Crystal, Symmetry, Method, Result
BiTeI, R-3m, r2SCAN with spin-orbit coupling, band gap by r2SCAN with spin-orbit coupling 0.00 eV
rhombohedral Bi2Po2S, "R-3m, No. 166", r2SCAN with spin-orbit coupling, band gap by r2SCAN with spin-orbit coupling 0.00 eV; topological band gap by r2SCAN 0.00 eV
trigonal IrTe3, "P-31m, No. 162", r2SCAN with spin-orbit coupling, band gap by r2SCAN with spin-orbit coupling 0.00 eV; topological band gap by r2SCAN 0.00 eV
rhombohedral Bi2SnTe4, "R-3m, No. 166", r2SCAN with spin-orbit coupling, band gap by r2SCAN with spin-orbit coupling 0.00 eV; topological band gap by r2SCAN 0.00 eV
orthorhombic Ba2TlN, "Cmcm, No. 63", r2SCAN with spin-orbit coupling, band gap by r2SCAN with spin-orbit coupling 0.00 eV; topological band gap by r2SCAN 0.00 eV
alpha-GeTe, "R3m, No. 160", r2SCAN with spin-orbit coupling, band gap by r2SCAN with spin-orbit coupling 0.46 eV